First-principles data

Formula	Symmetry	Theory	Remark	Result
AlNiZr2	P-1, No. 2	DFT (r2SCAN)	-	elastic constant (C24) -9.0 GPa; elastic constant (C25) -14.0 GPa; elastic constant (C26) -10.2 GPa; elastic constant (C34) 1.9 GPa; elastic constant (C35) 1.9 GPa; elastic constant (C36) 18.3 GPa
Al2Ga5Ag	P1, No. 1	DFT (r2SCAN)	-	interband ε2 (3 eV) 13; interband ε2 (5 eV) 2.3
Pt4Rh	R-3m, No. 166	DFT (r2SCAN)	-	electrons per atom (filled shells, Rh 4d) 8.1; band centre from the Fermi level (filled shells, Rh 4d) -2.84 eV; electrons per atom (filled shells, Pt 5d) 8.9; band centre from the Fermi level (filled shells, Pt 5d) -3.49 eV
NpSr2Rb2S6	C2/m, No. 12	r2SCAN+rVV10	-	distance to the next valence band of its spin 0.07 eV
AlPtNiZr	F-43m, No. 216	DFT (r2SCAN)	-	electrons per atom (filled shells, Al 3p) 2.5; band centre from the Fermi level (filled shells, Al 3p) -3.72 eV
C17H13ClCuN4O4	P-1, No. 2	r2SCAN+rVV10	-	electrons per atom (filled shells, Cu 3d) 9.3; band centre from the valence band top (filled shells, Cu 3d) -2.33 eV; electrons per atom (filled shells, C 2p) 2.6; band centre from the valence band top (filled shells, C 2p) -5.38 eV; electrons per atom (filled shells, O 2p) 4.5; band centre from the valence band top (filled shells, O 2p) -4.14 eV
C14H8Cl2CuO4	P2_1/c, No. 14	r2SCAN+rVV10	-	field gradient Vzz (Cu) -5.44 ×10²¹ V/m²; field gradient's asymmetry (Cu) 0.81; quadrupole coupling size (Cu) 28.9 MHz; highest NQR line (Cu) 16.0 MHz; field gradient Vzz (Cl) 35.2 ×10²¹ V/m²; field gradient's asymmetry (Cl) 0.06
Ir2HfSc2	P-3m1, No. 164	DFT (r2SCAN)	-	volume 20 Å³/atom
Ni4MnGe	C2/m, No. 12	DFT (r2SCAN)	-	field gradient Vzz (Mn) -2.52 ×10²¹ V/m²; field gradient's asymmetry (Mn) 0.96; quadrupole coupling size (Mn) 20.1 MHz; highest NQR line (Mn) 5.36 MHz; field gradient Vzz (Ge) -1.38 ×10²¹ V/m²; field gradient's asymmetry (Ge) 0.42
Sr2GaGeP	P21/m	r2SCAN+rVV10	-	electron density of states mass 1.6 m_e; effective density of conduction states at 300 K 5.1e+19 per cm³; distance to the next conduction band 0.00 eV; hole mass 0.21 m_e; hole density of states mass 0.40 m_e; effective density of valence states at 300 K 6.3e+18 per cm³
KMn2Cl6	C2/m	r2SCAN+U+rVV10	-	distance to the next valence band of its spin 0.10 eV; distance to the valence top of the other spin 1.09 eV
SnCaBa2Te4	P2/m, No. 10	r2SCAN+rVV10	-	electron density of states mass 0.81 m_e; effective density of conduction states at 300 K 1.8e+19 per cm³; distance to the next conduction band 0.01 eV; hole mass 0.95 m_e; hole density of states mass 1.2 m_e; effective density of valence states at 300 K 3.2e+19 per cm³
RuZnRbCl6	P312, No. 149	r2SCAN+rVV10	-	electron mass (in the ab plane) 16 m_e
Y2PdPt9	P4/mmm	DFT (r2SCAN)	-	mean interband ε2 from 800 to 2500 nm 48
SrUO8Se2	P-1, No. 2	DFT (r2SCAN)	-	field gradient Vzz (Sr) -5.31 ×10²¹ V/m²; field gradient's asymmetry (Sr) 0.98; quadrupole coupling size (Sr) 39.2 MHz; highest NQR line (Sr) 5.99 MHz; field gradient Vzz (U) 86.5 ×10²¹ V/m²; field gradient's asymmetry (U) 0.23
Ba4PdP2	I-42d	r2SCAN+rVV10	-	mean Bader basin volume (Ba) 28.3 Å³; mean Bader basin volume (Pd) 37.6 Å³; mean Bader basin volume (P) 39.0 Å³
LaUO4	R-3m	r2SCAN+U	-	nearest neighbours (U–O) 2.13 Å; nearest neighbours (La–O) 2.48 Å
Co3YH2	R-3m, No. 166	DFT (r2SCAN)	-	states at the Fermi level per eV per atom of its element (Y 4d) 0.23; states at the Fermi level per eV per atom of its element (Co 3d) 0.35; states at the Fermi level per eV per atom of its element (H 1s) 0.012
VNbO4	C2/c, No. 15	r2SCAN+U	-	mean spins with what they induce (V) 2 μB
PaSrTl2Br8	P2/m, No. 10	r2SCAN+rVV10 shifted to the HSE06 gap	-	refractive index at long wavelengths 1.80; electronic permittivity 3.24; refractive index at 589 nm 1.83; birefringence at long wavelengths 0.076; birefringence at 589 nm 0.083; Abbe number 33
AlMg5	P1, No. 1	DFT (r2SCAN)	metallic, and in good metals electrons carry most of the heat	bulk over shear modulus 2.15; longitudinal sound speed 6.10 km/s; transverse sound speed 3.27 km/s; mean sound speed 3.65 km/s; Debye temperature 392 K; minimum lattice thermal conductivity 0.92 W/(m K)
Pt5Ni4	I4/mmm, No. 139	DFT (r2SCAN)	-	mean interband ε2 from 800 to 2500 nm 71
In2AgLa	Cmcm, No. 63	DFT (r2SCAN)	-	permittivity at 633 nm (ε1) -2.6; permittivity at 633 nm (ε2) 14
SbP5	Cm, No. 8	r2SCAN+rVV10 shifted to the HSE06 gap	-	refractive index at 589 nm (nearly perpendicular to the ab plane) 3.07; refractive index at 589 nm (at 6° from a) 3.94; refractive index at 589 nm (along b) 4.02
Ga3ZnNi4Sc2	P-4m2, No. 115	DFT (r2SCAN)	-	energy of formation -0.5 eV/atom
Au6Y5La	Cmmm, No. 65	DFT (r2SCAN)	-	colour CIELAB (L*) 72; colour CIELAB (a*) 5; colour CIELAB (b*) 2; colour CIELAB (C*) 6
niobium(IV) chloride	C2/m, No. 12	r2SCAN+rVV10	-	electron mass (at 17° from the normal to the ab plane) 1.9 m_e; electron mass (along b) 2.6 m_e; electron mass (at 17° from a) 6.0 m_e
Sc2FeGa	P4/mmm	DFT (r2SCAN)	-	volume 18 Å³/atom
MoKCs2F6	Fm-3m, No. 225	r2SCAN+U	-	mean electron mass 0.47 m_e
TiCu3NaSe4	P-43m, No. 215	r2SCAN shifted to the HSE06 gap	-	direct absorption at 589 nm 0.00 per μm; efficiency of an ideal solar cell 0.5 μm thick by direct absorption 5.1 %
CdGeO3 perovskite	Pnma	r2SCAN with spin–orbit coupling	-	r2SCAN gap with the coupling 1.92 eV
RhCo2ScC	P4/mmm, No. 123	DFT (r2SCAN)	-	net moment 0.0 μB/atom